Task: estimate the r2SCAN+rVV10 result for glassy 83SiO₂-17B₂O₃ (mol%) (remark: a learned potential made the glass; the cells have voids).
Answer: harmonic lattice specific heat CV at 100 K 0.278 J g⁻¹ K⁻¹, harmonic lattice specific heat CV at 150 K 0.428 J g⁻¹ K⁻¹, harmonic lattice specific heat CV at 200 K 0.557 J g⁻¹ K⁻¹, harmonic lattice specific heat CV at 250 K 0.668 J g⁻¹ K⁻¹, harmonic lattice specific heat CV at 300 K 0.764 J g⁻¹ K⁻¹ and harmonic lattice specific heat CV at 400 K 0.915 J g⁻¹ K⁻¹

Q: What does a learned potential give for glassy 51.5Al₂O₃-48.5SiO₂ (mol%)?
A: The mass per unit volume is 2.676 g/cc, the atomic number density is 79.549 atoms/nm³ and the mean coordination of the cations is 4.282.